First-principles data

r2SCAN+rVV10 run on tetragonal NaOH in P4/nmm finished: crystallographic density Dx = 2.19 g/cm³, formation energy with respect to competing phases = 31 meV atom⁻¹, crystal binding energy relative to isolated atoms = 3.55 eV atom⁻¹; vs experiment: NaOH (Cmcm): density = 2.03 g/cm³, cohesive energy = 999.75 kJ/mol (enthalpy of atomisation at 298.15 K)
DFT (PBEsol) run on RbAc2CuSeS3 in Cmcm finished: crystallographic density Dx = 5.66 g/cm³
r2SCAN+rVV10 run on BeBrCl in Cmmm finished: crystallographic density Dx = 2.97 g/cm³, formation energy with respect to competing phases = 8 meV atom⁻¹, crystal binding energy relative to isolated atoms = 3.64 eV atom⁻¹
r2SCAN+rVV10 run on orthorhombic ordered TlI0.5Br0.5 in Cmcm finished: crystallographic density Dx = 6.88 g/cm³, formation energy with respect to competing phases = 34 meV atom⁻¹, crystal binding energy relative to isolated atoms = 2.72 eV atom⁻¹
r2SCAN+rVV10 run on orthorhombic Nb5B8Cl2 in Immm finished: crystallographic density Dx = 5.86 g/cm³, formation energy with respect to competing phases = 47 meV atom⁻¹, crystal binding energy relative to isolated atoms = 6.69 eV atom⁻¹, density of states at the Fermi level = 0.31 per eV per atom
r2SCAN meta-GGA run on monoclinic K3CuMo2O8 in C2/c finished: crystallographic density Dx = 3.56 g/cm³, formation energy with respect to competing phases = 52 meV atom⁻¹, crystal binding energy relative to isolated atoms = 4.90 eV atom⁻¹
r2SCAN+rVV10 run on monoclinic BaAg2Bi2 in P2_1/m finished: crystallographic density Dx = 8.91 g/cm³, formation energy with respect to competing phases = 17 meV atom⁻¹, crystal binding energy relative to isolated atoms = 3.20 eV atom⁻¹, density of states at the Fermi level = 0.38 per eV per atom
r2SCAN meta-GGA run on tetragonal NiSiP2 in P-4m2 finished: crystallographic density Dx = 3.70 g/cm³, crystal binding energy relative to isolated atoms = 4.34 eV atom⁻¹, density of states at the Fermi level = 0.396 per eV per atom